DFT results

r2SCAN+rVV10 run on a shorted capacitor of polar (Pca21) Hf0.5Zr0.5O2 (001) between Ti-ended TiN(111) electrodes, 8 cation planes thick, ordered alloy, rock-salt TiN strained to fit the film, abrupt single-domain model, polarization counted from cubic fluorite, with 1 O added for each outermost cation at its top interface, polarized away from the top interface, at the interface that the polarization points toward (remark: not checked against measurements; the film became distorted at an interface; the film reconstructed here) finished: areal density of contacts from the film's O to the electrode's Ti = 22.7 per nm², shortest length of contacts from the film's O to the electrode's Ti = 2.08 Å, mean length of contacts from the film's O to the electrode's Ti = 2.18 Å, areal density of contacts from the film's Hf to the electrode's Ti = 12.6 per nm², shortest length of contacts from the film's Hf to the electrode's Ti = 2.87 Å, mean length of contacts from the film's Hf to the electrode's Ti = 3.27 Å